Simulation summary

α-cristobalite SiO2(101) with 4.9 single silanols per nm², etch step (*O)2SiCl2 + HCl(g) → (*O)SiCl3 + *OH (HCl breaking the Si-O back bond; once the site has reacted with 1 HCl), 1.63 nm² cell / rev-vdW-DF2//r²SCAN+rVV10 (remark: not checked against measurements) / adsorption energy before reaction (negative if bound) -0.41 eV / reaction energy (from the separated reactants to the product) 0.65 eV / reaction energy (from the separated reactants to the product, at the best site found) -0.03 eV
antiparallel BL MgCl2 in the AbC AcB → AbC BaC sliding transition, sites lettered from the bottom, anions in capitals / rev-vdW-DF2 (remark: the same calculation in r2SCAN+rVV10 missed its lab check) / width of a shear domain wall (Frenkel-Kontorova model) 3.65 nm